At the DD-RSH-CAM level, Sc on Mg's site in MgZn7Se8 (F-43m) (an ordered alloy) shows a d$_{NN}$(Sc–Se) at q = +1 of 2.54 angstrom, an off-center displacement of Sc (charge state +1) of 0.02 angstrom, a d$_{NN}$(Sc–Se) at q = 0 of 2.61 angstrom and an off-center displacement of Sc (charge state 0) of 0.01 angstrom.